Computed values

According to our DFT code and PySCF (periodic CASCI), Mo³⁺-doped Cs$_2$KInCl$_6$ has a ²E level of 1.205 eV, a ⁴T2 absorption of 2.621 eV, a Stokes shift of ⁴T2 of 0.626 eV and an emission energy of 1.205 eV.

At the DFT code (PBEsol) level, Al2O3: α-Al2O3 with 4 N added and 2 O removed, in charge state −2, structure a8b422 shows an energy from the start of -0.57 eV.

At the RPBE level, a (100)-oriented Y$_2$Ru$_2$Al surface (Immm, #71) shows an adsorption energy of whole N2 in RPBE of -0.23 eV.

According to r2SCAN meta-GGA, RhNa3Cl6 (P-31c) has a density of 2.66 g/cm³, an energy above competing phases of 11 meV/atom and a cohesive energy of 3.25 eV/atom.

According to r2SCAN meta-GGA, NdNiAl$_2$ (Cmcm, #63) has a formation energy of -0.62 eV/atom.

According to DFT (PBEsol), NbRuAs (Pnma) has a formation energy of -0.54 eV/atom.

According to r2SCAN+rVV10, a (001)-oriented CsPt$_5$GaTe$_2$ surface (P4/mmm, #123) (a different cut) has a surface energy of 0.60 J/m2.

At the DFT (PBE) level, the (210) surface of RhBe (Pm-3m) shows a surface energy of 2.39 J/m2.

At the r2SCAN meta-GGA level, Pt$_2$InSn$_2$ (P$\bar{3}$m1, #164) shows a magnetic moment of 0.00 μB/atom.

According to r2SCAN+rVV10, BeInF5 (Pnma) has a volume of 13.0 Å³/atom.

When GaF3 (R-3c) is measured, the formation enthalpy is -1175 kJ/mol. According to r2SCAN meta-GGA, GaF3 (R-3c) has a formation energy of -2.90 eV/atom.

At the DFT-LDA level, CdSc$_2$O$_4$ (Fd$\bar{3}$m, #227) shows a volume of 12.4 Å³/atom.

According to the study of doping limits (r2SCAN+rVV10, against HSE06's band edges), BaYCuTe$_3$ (Cmcm, #63) has a p-type doping limit above the valence-band top of -0.37 eV and a n-type doping limit below the conduction-band bottom of 0.31 eV.

At the r2SCAN+U, scaled to measurement level, LiMg3NbO6 (C2) (ion: Mn4+) shows an energy of Mn⁴⁺'s ²E line from r2SCAN+U of 1.84 eV.

At the VASP (PBEsol with hybrid band edges) level, GaSb, doped with 10^20.03 cm⁻³ Zn, grown at 400 °C with anion share 0.85 and 10^−3 bar of hydrogen, annealed at 400 °C shows a log10 of the holes per cm³ of 20.03, an acceptor level of 0.0107 eV and a supersaturation of -0.0530 eV.

According to r2SCAN meta-GGA, NbRhP (Pnma) has a magnetic moment of 0.00 μB/atom.

At the r2SCAN meta-GGA level, Sr$_3$Ca$_3$IrPt$_2$ (P$\bar{6}$, #174) shows a formation energy of -0.60 eV/atom.

At the HSE06 hybrid DFT level, CuAl5S8 (F-43m) shows a calculated least direct gap of 2.50 eV.

According to r2SCAN+rVV10, RbPbBr$_3$ (Pnma, #62) has a density of 5.11 g/cm³, an energy above competing phases of 2 meV/atom and a cohesive energy of 3.13 eV/atom.

At the r2SCAN meta-GGA level, Si$_3$BC$_3$P (P3m1, #156) shows a bulk modulus of 208 GPa.

According to VASP (RPBE), Pt3Ag/Rh/Ir(111) at +2% strain, 150 °C has a d-band centre of -2.09 eV, a lowest exchange energy with the second layer of 0.52 eV, a C-O stretch of atop CO of 2058 cm⁻¹ and a CO coverage of 0.25 ML.

At the VASP (PBEsol) level, magnesium-doped GaN with a dopant concentration of 10^17 cm⁻³, grown at 1150 °C with anion share 0.8 and a hydrogen partial pressure of 10^0 bar (remark: hydrogen from H2 or its compound with the anion, whichever gives it the lower chemical potential) shows an acceptor level of 0.218 eV.

According to r2SCAN+rVV10, a (001)-oriented K$_2$Ru$_3$Rh$_3$P$_5$ surface (I$\bar{4}$m2, #119) (a different cut) has a surface energy of 0.81 J/m2.

According to RPBE, a (0001)-oriented ReRh$_2$Ir surface (P3m1, #156) has an adsorption energy of N by RPBE of 0.01 eV, an adsorption energy of O by RPBE of 0.57 eV and an adsorption energy of N less that of O by RPBE of -0.56 eV.